We ran r²SCAN+rVV10 on Li3Ca2(CN2)2(N3)3 [C2/m] and found that its density ρ is 2.06 g/cc, its E$_{hull}$ (compound itself excluded from the hull) is 52 meV atom⁻¹ and its cohesive energy per atom is 4.88 eV/atom. We ran r²SCAN+rVV10 on NaBaInSb$_{2}$ [I$\bar{4}$m2, no. 119] and found that its density ρ is 5.44 g/cc, its E$_{hull}$ (compound itself excluded from the hull) is 31 meV atom⁻¹, its cohesive energy per atom is 3.06 eV/atom and its N(E$_{F}$) is 0.01 per eV per atom. When Ca2Fe(CN)2 [C2/m] is calculated with DFT-r2SCAN, the density ρ is 3.09 g/cc, the E$_{hull}$ (compound itself excluded from the hull) is 161 meV atom⁻¹, the cohesive energy per atom is 5.32 eV/atom and the N(E$_{F}$) is 0.16 per eV per atom. We ran r²SCAN+rVV10 on BaHgSiTe$_{4}$ [I$\bar{4}$, no. 82] and found that its density ρ is 5.86 g/cc and its cohesive energy per atom is 3.25 eV/atom. When calcium hafnate [Imma, no. 74] is calculated with DFT-r2SCAN, the density ρ is 6.88 g/cc, the E$_{hull}$ (compound itself excluded from the hull) is 25 meV atom⁻¹ and the cohesive energy per atom is 7.02 eV/atom. When SrBr [Ibam] is calculated with DFT-r2SCAN, the density ρ is 3.78 g/cc, the E$_{hull}$ (compound itself excluded from the hull) is 168 meV atom⁻¹, the cohesive energy per atom is 3.21 eV/atom and the N(E$_{F}$) is 0.31 per eV per atom. When NaPt$_{4}$Be$_{2}$As$_{2}$ [P4/mmm, no. 123] is calculated with r²SCAN+rVV10, the density ρ is 10.99 g/cc, the cohesive energy per atom is 4.92 eV/atom and the N(E$_{F}$) is 0.395 per eV per atom. We ran DFT-r2SCAN on SrAu$_{2}$O$_{2}$ [I4$_{1}$/amd, no. 141] and found that its density ρ is 9.73 g/cc, its E$_{hull}$ (compound itself excluded from the hull) is 158 meV atom⁻¹ and its cohesive energy per atom is 4.10 eV/atom. We ran DFT-PBE on sodium iodide [F$\bar{4}$3m, no. 216] and found that its density ρ is 2.71 g/cc, its E$_{hull}$ (compound itself excluded from the hull) is 47 meV atom⁻¹ and its cohesive energy per atom is 2.43 eV/atom. As measured, NaI (Fm-3m) has a density of 3.67 g/cm³ (nominal density). As measured, NaI (NaCl structure, Fm-3m) has a cohesive energy of 2.5 eV per atom. When Na4(CO3)F2 [C2] is calculated with DFT-r2SCAN, the density ρ is 2.55 g/cc, the E$_{hull}$ (compound itself excluded from the hull) is 45 meV atom⁻¹ and the cohesive energy per atom is 4.48 eV/atom. When Mn(NH$_{2}$)$_{2}$ [C2/c, no. 15] is calculated with r²SCAN+rVV10, the density ρ is 2.32 g/cc and the cohesive energy per atom is 3.58 eV/atom. When K$_{2}$(HF)$_{3}$(HF$_{2}$)F·H$_{2}$O [C2/m, no. 12] is calculated with r²SCAN+rVV10, the density ρ is 1.99 g/cc, the E$_{hull}$ (compound itself excluded from the hull) is 54 meV atom⁻¹ and the cohesive energy per atom is 3.55 eV/atom. We ran DFT-PBE on Sr$_{2}$CuFe$_{2}$N$_{3}$ [C2/c, no. 15] and found that its density ρ is 5.36 g/cc, its E$_{hull}$ (compound itself excluded from the hull) is 26 meV atom⁻¹, its cohesive energy per atom is 4.53 eV/atom and its N(E$_{F}$) is 0.25 per eV per atom. We ran DFT-r2SCAN on Cu3PS4 [Pmn21] and found that its density ρ is 4.24 g/cc, its E$_{hull}$ (compound itself excluded from the hull) is -65 meV atom⁻¹ and its cohesive energy per atom is 3.73 eV/atom. When Ba3Co3O8 [P21/m] is calculated with r²SCAN+U, the density ρ is 6.05 g/cc. When potassium arsenite [Ibam, no. 72] is calculated with DFT-r2SCAN, the density ρ is 3.30 g/cc and the cohesive energy per atom is 3.98 eV/atom.